formula  theory  ΔE vs. BCC [meV atom⁻¹]
hexagonal close-packed V  PET-OMAD-S (machine-learned potential)  269.1